Simulation summary

Q: What does r²SCAN+rVV10 give for the ligand transfer F* + SOCl2 → Cl* + SOFCl, which hands Cl to the added Zr atom (originally bonded to 6 F) on β-ZrF4(100) + 1 ZrF4 unit (A = 1.54 nm² per surface cell)?
A: The length of the newly formed Cl-Zr bond in the product is 2.33 Å.

Q: What does RPBE//rev-vdW-DF2 give for the reaction AlH(CH3)2* → Al(CH3)2* + H* on Al-terminated θ-CuAl2(001) precovered with 6.8 I per nm² (1.46 nm² cell) (remark: the surface itself rearranges; the layer rearranges into a higher form than its reference, and a lower one may exist)?
A: The activation energy of the reverse reaction from the separately adsorbed products is 1.33 eV.

Q: What does hybrid DFT (HSE06) give for Sc_Y in bixbyite Y2O3 (most stable configuration of each charge state) (remark: the supercell may bias an open shell's anisotropy; not checked against measurements)?
A: The lowest diagonal component of the elastic dipole tensor in its principal axes, for charge state +1 and a Fermi level at the valence band edge (positive if it swells the crystal) is -7.5 eV, the intermediate principal double-force moment of the defect (elastic dipole, positive = expansive), charge +1, Fermi level at the top of the valence band is -5.7 eV and the P_max(q = +1, EF = E_VBM), largest eigenvalue of the elastic dipole tensor (positive = expansion) is -3.2 eV.

Task: estimate the HSE06 at r²SCAN's lattice result for the (O_i + Ti_Hf) complex in polar orthorhombic HfO2 (Pca2_1) (charge state +2, 3-fold coordinated O site, C1 symmetry).
Answer: smallest bond length r(O–O) in the defect center 1.427 Å and O–O distance, 2nd shortest at the defect 1.443 Å

Q: What does r²SCAN+rVV10 give for CO2 adsorbed on bare rutile SnO2(110) (coverage 0.78 per nm², intact)?
A: The net atoms-in-molecules (Bader) charge on the adsorbate is -0.17 e and the VL shift upon adsorption is 0.58 eV.

Q: What does hybrid DFT (HSE06) give for a vanadium-on-bismuth substitution in alpha-Bi2Se3 (each chemical potential set to the energy per atom of the pure element) (remark: a hybrid suits this metal reservoir poorly; not checked against measurements)?
A: The formation energy ΔEf with the Fermi level at the center of the bandgap is -1.62 eV, the stable charge state q at midgap EF is 0.00 e, the formation energy in the 0 charge state with the Fermi level at the valence band maximum is -1.62 eV and the formation energy in the -1 charge state with the Fermi level at the valence band maximum is -1.07 eV.

Task: estimate the optB86b-vdW on r²SCAN geometries result for silicon diffusion via vacancies in tantalum nitride (TaN) (P-62m) (Ta-site species + V_Ta pair, chemical-potential range cut off by elemental precipitation or spontaneous vacancies, stability against other compounds not imposed) (remark: the same calculation in r2SCAN missed its lab check; may not be converged with the cell's size; diffusion in real samples may be far faster).
Answer: Ta-rich activation energy for diffusion via equilibrium vacancies 6.65 eV and N-rich activation energy for diffusion via equilibrium vacancies 3.97 eV

Task: estimate the LAK on r²SCAN geometries result for a hydroxyl's H at interstitial H (charge -1; with two electrons trapped on metals) in amorphous InGaZnO4 (cooled at 3 K/ps) (remark: such values missed their lab check, which had only other elements; a learned potential made the glass; some sites may ionize in a larger cell; some sites aren't minima in HSE06; most sites include a lasting rearrangement of the glass; most sites are probably less stable than at charge +1).
Answer: avg. absolute ²H QCC (C_Q, 4 sites, attached O bonded to 1 In + 1 Zn) 0.276 MHz